Computed values

* GaN(10-10), with one NH2 on each top Ga and one H on each top N, surface N atom (bonded to 2 H, and to O of the adsorbate; donating an H bond to N; 1.8 Å above the adsorbate-free surface's top heavy atom) beside reacted O3 (split into H2NO (with NH2 from the slab, with no bond to the surface) and O2 (on Ga)), coverage 1.01 per nm²: PBEsol ΔSCF on r²SCAN+rVV10 geometries (remark: its lab check passed, but had no case like this; other products may be lower; less sure, as electrons probably drifted into a level that the hole pulls down) N 1s binding energy (referenced to the vacuum level of the adsorbate-free surface, calibrated to one measured line) 404.73 eV, N 1s CLS relative to the substrate component 3.50 eV
* reaction of adsorbed MoF5 with adsorbed Si to give adsorbed MoF4 and adsorbed SiF on Mo(110) pre-covered with 10.7 Si atoms per nm², 1.12 nm² cell: harmonic transition-state theory on optB88-vdW//rev-vdW-DF2 (remark: the same calculation in rev-vdW-DF2 missed its lab check on clean surfaces' barriers; a ligand has nearly left the adsorbed molecule; an adsorbed state may be short-lived; the surface itself rearranges; the path may rise further; only an estimate, as no saddle converged; may be too fast, as any rise to the separated fragments isn't counted) log10 k_fwd (s⁻¹ per site, unit coverages) at 200 °C -0.1, log10 k_fwd (s⁻¹ per site, unit coverages) at 300 °C 2.0, log10 k_fwd (s⁻¹ per site, unit coverages) at 400 °C 3.4
* decomposition of adsorbed RuH2(PF3)4 to adsorbed RuH2(PF3)3 and adsorbed PF3 on Ru(0001) with 7.5 preadsorbed O atoms per nm², 1.59 nm² cell: harmonic transition-state theory on rev-vdW-DF2 (remark: this method missed its lab check on clean surfaces' barriers; an adsorbed state may be short-lived; it may split as it lands; an earlier saddle may be higher; may be too fast, as any rise to the separated fragments isn't counted; further bonds break past the saddle) log10 of the forward rate constant in s⁻¹ at 200 °C 9.8, log10 of the forward rate constant in s⁻¹ at 300 °C 10.3, log10 of the forward rate constant in s⁻¹ at 400 °C 10.6
* α-cristobalite SiO2(101) surface with 4.9 single silanol groups/nm², reaction O-Ti(OtBu)3* + H2O → O-Ti(OH)(OtBu)2* + tBuOH (co-reactant's ligand exchange; following O-H* + Ti(OtBu)4 → O-Ti(OtBu)3* + tBuOH; the grafted Ti is bonded to one O of the surface), 1.63 nm² cell: transition-state theory on r²SCAN+rVV10 (remark: this method missed its lab check on barriers; a higher saddle may lie on the way; the products lie above the transition state) log_10 r for barrier crossing from the gas phase (r in s⁻¹ per unoccupied site, p = 1 Torr, T = 100 °C) 4.9, log_10 r for barrier crossing from the gas phase (r in s⁻¹ per unoccupied site, p = 1 Torr, T = 200 °C) 4.1, log_10 r for barrier crossing from the gas phase (r in s⁻¹ per unoccupied site, p = 1 Torr, T = 300 °C) 3.6, log_10 r for barrier crossing from the gas phase (r in s⁻¹ per unoccupied site, p = 1 Torr, T = 400 °C) 3.3, log10 of the rate constant (s⁻¹) for reaction from the adsorbed state at 100 °C 6.2, log10 of the rate constant (s⁻¹) for reaction from the adsorbed state at 200 °C 7.4
* In-Ga-Zn oxide (amorphous, 2:3:1 metal atomic ratio), Ga atom (bonded to 4 O; 2.50 Å from the defect) at interstitial H (charge -1; as a hydroxyl; nearest metals Ga at 2.5 Å, In at 2.7 Å, In at 2.8 Å, In at 3.0 Å and Ga at 3.0 Å): LAK on r²SCAN geometries (remark: such values missed their lab check; a learned potential made the glass; it may ionize in a larger cell; metals trap two of the electrons, and in HSE06 such forms are almost never as stable as charge +1) ⁷¹Ga quadrupolar coupling constant C_Q -23.2 MHz
* monoclinic ZrO2 (P2_1/c, No. 14), (Mg_Zr + Y_Zr) complex, charge 0, spin 1/2, about C1 symmetry, nucleus: Y with 7 O at 2.17 to 2.40 Å, part of the defect, 3.23 Å from the atom with the most spin: DFT-HSE06 (remark: the isotropic part lacks core polarization) smallest-magnitude principal value of the ⁸⁹Y hyperfine tensor -0.50 MHz, ⁸⁹Y principal hyperfine coupling constant (intermediate in magnitude) -0.65 MHz, largest-magnitude principal component of A(⁸⁹Y) -3.37 MHz
* an O vacancy with added NH near the interface of SiO2 on the polar faces of 4H-SiC (model 3), 0.8 Å into the amorphous SiO2 from interface 1, the Si face, (0001), of 4H-SiC against SiO2: DFT-r2SCAN (remark: one site in one model; this method missed its lab check) r(N-H) at charge 0 1.013 Å, harmonic wavenumber of the N-H stretching vibration for charge state 0 3521 cm^-1, anharmonic N-H stretch wavenumber, charge state 0 3370 cm^-1, N-D stretch frequency in the harmonic approximation, charge state 0 2573 cm^-1, N-D local vibrational mode (LVM) frequency with anharmonic correction, charge state 0 2492 cm^-1
* In-Ga-Zn oxide (amorphous, 3:1:1 metal atomic ratio), O atom (bonded to 1 In, 1 Ga and 2 Zn; 3.97 Å from the defect) at an O vacancy holding one H (charge -1; as H on metal; the missing O was bonded to 2 In, 1 Ga and 1 Zn; nearest metals Zn at 2.0 Å, Ga at 2.1 Å, In at 2.3 Å, In at 2.5 Å and In at 3.2 Å): DFT-r2SCAN (remark: such values missed their lab check; a learned potential made the glass; it may ionize in a larger cell; metals trap two of the electrons, and in HSE06 such forms are almost never as stable as charge +1) oxygen-17 quadrupolar coupling C_Q 2.83 MHz, electric field gradient asymmetry parameter 0.16
* bare anatase TiO2(101), Cl atom (bonded to Si, and to Ti of the surface; one of 2 alike) of intact adsorbed SiH2Cl2, coverage 0.86 per nm²: PBEsol ΔSCF on r²SCAN+rVV10 geometries (remark: its lab check passed, but had no case like this; at best metastable, as a reacted form is lower) Cl 2p3/2 binding energy (referenced to the vacuum level of the adsorbate-free surface, calibrated to one measured line) 205.93 eV
* La-substituted m-phase HfO2 (P21/c) with a La cation fraction of 6.25% and a compensating O-vacancy fraction of 1.56%, clamped to the polar phase's (001) plane at -3% biaxial strain, in its own lowest orientation, one quasi-random Hf30La2O63 cell: r²SCAN+rVV10 mean net Bader charge of Hf 2.71 e, mean net Bader charge of O -1.35 e
* ScF3(100) slab at its fivefold-coordinated site, ligand transfer F* + TiCl4 → Cl* + TiFCl3, which hands Cl to a top Sc atom (originally bonded to 5 F), 1.62 nm² cell: HSE06-D3(BJ)//r²SCAN+rVV10 (remark: not checked against measurements) ΔE_ads before reaction (negative if bound) -1.60 eV, net reaction energy including product desorption, relative to the separated reactants -0.10 eV, final-state energy before desorption, relative to the separated reactants -0.90 eV, reaction energy of the product desorption step 0.79 eV
* pre-reaction complex of the gas-phase ligand exchange SiBr4 + Al(C2H5)3 → SiBr3CH2CH3 + Al(C2H5)2Br, singlet: ωB97X-D3(BJ) Al–Br distance (bond formed in the reaction) 2.81 Å, Al-Br MBO (bond formed on reaction) 0.22
* substitutional Ru–V_Rh pair diffusion along the Σ3 (111)[1-10] symmetric tilt grain boundary in CsCl-type RhAl: DFT-PBEsol (remark: not checked against measurements) migration barrier along [1-10] 2.65 eV, migration barrier along [11-2] 2.65 eV, migration barrier along the easiest direction, referenced to bulk -1.48 eV, migration barrier in the easiest direction minus the bulk's, plus the segregation energy -1.54 eV
* Sb substituting for Ta in amorphous Ru50Ta50, mean over sites: DFT-r2SCAN (remark: a learned potential made the glass) net atomic charge of Sb from Bader analysis -0.18 e, volume assigned to antimony by Bader partitioning of the charge density 19.5 Å^3, magnetic moment per Sb atom 0 Bohr magnetons, distance between Sb and the closest atom 2.70 Å
* substitutional Mn on Al sites at the NiAl(110)/3C-SiC(111) interface (Si-terminated SiC), one solute atom per 1.16 nm², matched at 10:14 surface cells, rotated by 10.9°, SiC strained by 1.4% and -0.6%: DFT-r2SCAN (remark: not checked against measurements; an idealized interface, with no sites tried inside the SiC; may not be fully relaxed) free-surface segregation energy (substitutional, bulk NiAl reference, solute on the NiAl fracture face, negative = binding) 0.00 eV
* the reaction SiHCl3* → SiHCl2* + Cl* on Si-terminated TaSi2(10-12) precovered with 17.7 Ta per nm², 1.53 nm² cell: harmonic transition-state theory on RPBE//rev-vdW-DF2 (remark: the layer has a lower arrangement that the search missed; the saddle is mainly another motion than the bond's breaking; further bonds break past the saddle) base-10 logarithm of the reactive sticking coefficient at 300 °C -5.9
* H-saturated Ge(100)-2×1 (two H per dimer, one on each Ge), gain peak (mostly the antisymmetric C-H stretch of CH3 bonded to N) in the infrared difference spectrum (after less before, reacting groups only, field normal to the surface, 20 cm-1 line width) of the step Ge-H* + Hf(NEtMe)4 → Ge-NEtMe* + HfH(NEtMe)3, 1.3 nm² cell: r²SCAN+rVV10 (remark: the product may have lower forms) harmonic wavenumber 3078 cm^-1
* initially bare tetragonal SrTiO3(001), SrO-ended, after replacing 7.4 O per nm² by S, reaction O(surface) + H2S(g) → S(surface) + H2O(g), 1.21 nm² cell: RPA@PBEsol//r²SCAN+rVV10 (remark: not checked against measurements; a rebuilt layer, which a real surface needn't reach) average reaction energy from zero to this coverage -0.27 eV
* Cu2Al3 (P-3m1), Cl at a vacancy of Cu near Cu on Al's site, replacing one 2d Al atom: DFT-r2SCAN point-defect relaxation volume from a 180-site supercell calculation 12.8 Å^3, minimum interatomic distance between the defect atom and Cu 2.16 Å, Q_Bader(Cl), defect atom -1.02 e
* BN (F-43m), vanadium (V, which isn't a vacancy) on B's site, charge +2, atom: N with 3 B at 1.59 Å and 1 V at 1.75 Å, 1.7 Å from the defect: HSE06 ΔSCF on r²SCAN geometries (remark: such values missed their lab check) N 1s core-level shift relative to the perfect crystal 1.59 eV
* interstitial H near the Si3N4/Si(111) interface, 0.8 Å into the amorphous Si3N4 from interface 2, bonded to 1 N at charge +1, bonded to 1 Si at charge -1: DFT-HSE06 (remark: one site in one model; the H stays a proton, with its electrons on the stack's own atoms; this method missed its lab check; includes rebonding) mass-weighted atomic displacement on charge capture or emission, ΔQ (0/-1) 6.9 amu^½ Å
* the gas-phase protolysis Ga(CH3)2(OH) + H2O → Ga(CH3)(OH)2 + CH4: transition-state theory with Eckart tunneling on ωB97M-V//ωB97X-D3(BJ) (remark: this method missed its lab check on rates) common logarithm of the high-pressure limiting rate coefficient in cm³ molecule⁻¹ s⁻¹ at 100 °C -21.3, common logarithm of the high-pressure limiting rate coefficient in cm³ molecule⁻¹ s⁻¹ at 200 °C -19.8, common logarithm of the high-pressure limiting rate coefficient in cm³ molecule⁻¹ s⁻¹ at 300 °C -18.7, common logarithm of the high-pressure limiting rate coefficient in cm³ molecule⁻¹ s⁻¹ at 400 °C -17.9
* 4H-SiC(000-1), with one H on each top C atom, etch step (*Si)3CH + HF(g) + H2O(g) → (*Si)3CF + H2(g) + H2O(g) (HF replacing H, with H2O as the proton's relay), 0.98 nm² cell: r²SCAN+rVV10 (remark: on the hexagonally stacked one of this polytype's two terraces) change in outward dipole moment per cell after the reaction step and removal of any gaseous product, relative to the surface before the step -0.23 e Å
* InAl7N8 (Cm), interstitial Si, an ordered alloy, with chemical potentials relative to the elements of -2.71 eV for Si: r²SCAN with HSE06 band edges (remark: a lower state may be missing; not checked against measurements) formation energy at the VBM for charge state +1 7.57 eV, formation energy at the VBM for charge state 0 10.60 eV
* AlCo (Pm-3m, No. 221), (1 1 1) slab, 16.3 Å slab, with a stepped cut in a cell of 3.99 × 6.91 Å, for the Al atom 0.52 Å below the outermost atom: DFT-r2SCAN Bader effective charge Q 1.54 e, shortest aluminum-cobalt distance 2.408 Å
* Sc(Me-amd)3 adsorbed on Al/Sc-terminated Al3Sc(111) precovered with 15.3 Al per nm², 2.03 nm² cell, Me-amd: N,N'-dimethylacetamidinate: optB88-vdW//rev-vdW-DF2 (remark: the same calculation in rev-vdW-DF2 missed its lab check on clean surfaces; the surface itself rearranges; the layer rearranges into a higher form than its reference, and a lower one may exist; it binds differently on the clean surface) weakening of adsorption relative to the clean surface (positive if weaker) -0.65 eV
* one extra Au atom in 7% F fluorosilicate glass (SiOF), charge 0, mean over cells: DFT-r2SCAN (remark: not checked against measurements; the glass is a bond-switching model) Em (10 Å, from lowest-energy site) 0.76 eV
* bare Ni(111), reaction ZnEt2 → ZnEt* + Et* (dissociative adsorption), 0.83 nm² cell: r²SCAN+rVV10 ΔZPE of reaction (separated reactants → product) -0.06 eV
* HfC (Fm-3m, No. 225), Ag_C center: DFT-r2SCAN q_Bader(Ag) -0.87 e, μ(Ag) 0 Bohr magnetons, defect relaxation volume 16.0 Å^3, shortest silver-hafnium distance 2.57 Å, shortest silver-carbon distance 3.28 Å
* silicon (space group Fd-3m) substitutionally doped with manganese to 7.7×10²⁰ atoms/cm³ (1.56 atomic percent), periodic array of neutral dopants, at the undoped r2SCAN lattice, site symmetry -43m, no spin-orbit coupling: HSE06 on r²SCAN geometries (remark: not checked against measurements) electron–dopant scattering potential (rms matrix element × cell volume) for states 0.58 Å⁻¹ apart and 0.04 eV from the band edge 12 eV Å³
* HfO2 (Pca21), C on O's site, on the O site with 4 Hf neighbours at a mean 2.18 Å, net spin 1 μB at charge +3 and 0 μB at charge +2: DD-r²SCAN (remark: it has rearranged away from the named sites) triple donor level (3+/2+) above Ev 3.39 eV, triple donor level (3+/2+) below Ec 3.48 eV
* Zr–O bond cleavage in the zirconium silicate cluster model Zr(OSiH3)2(OH)–OSiH3 by aqueous H2O2 with the reagent's O–O bond left intact, 3 further explicit waters, etchant at 1 mol/L, a path on which the metal first binds the new group: PBE0-D3(BJ)/SMD//B3LYP-D4 (remark: this method missed its lab check; includes the metal's uptake of water; the metal may hold too few waters; forms with a further bridge, which can be much lower, were left out) IM3 free energy (ΔG) measured from the separate reactants at 25 °C with a new group other than water attached to the metal before bond cleavage -5.4 kJ mol⁻¹, ΔG‡ of TS4 (Zr–O bond scission) measured from the separated reactants at 25 °C 14.6 kJ mol⁻¹, Gibbs free energy of the product complex relative to the separated reactants at 25 °C -1.5 kJ mol⁻¹